NpAgO<sub>4</sub> (No. 14) was studied in DFT (r2SCAN), where its G equals 17 GPa and its elastic modulus equals 48 GPa.

Within hybrid DFT (HSE06), ordered ZnGa<sub>0.75</sub>Al<sub>1.25</sub>O<sub>4</sub> (No. 155) is found to have a volume of 9.8 Å^3/atom.

Within r2SCAN+rVV10, PdAuSe4 (C2/m) (no spin) is found to have a ρ of 8.38 g/cm^3, a cohesive energy (E<sub>coh</sub>) of 3.31 eV atom⁻¹ and a total density of states (TDOS) at E<sub>F</sub> of 0.35 per eV per atom.

Within DFT (r2SCAN), SrSiN<sub>2</sub> (No. 15) is found to have a ρ of 4.63 g/cm^3, a signed distance to the hull of all other phases (positive above) of 41 meV per atom and a cohesive energy (E<sub>coh</sub>) of 5.36 eV atom⁻¹.

Within DFT (r2SCAN), Mg<sub>15</sub>PbTe<sub>16</sub> (No. 115) is found to have a volume of 34.6 Å^3/atom.

Within the study of doping limits (r2SCAN, against HSE06's band edges), GaIrB<sub>2</sub>O<sub>6</sub> (No. 148) is found to have an n-type Fermi-level limit below E<sub>C</sub> of 1.79 eV.

Within DFT (r2SCAN), Ni<sub>2</sub>Sr<sub>2</sub>BN<sub>3</sub> (No. 123) is found to have a bulk modulus B of 89 GPa.

A15 SnMo<sub>3</sub> (No. 223) was studied in DFT-PBEsol, where its bulk modulus B equals 236 GPa.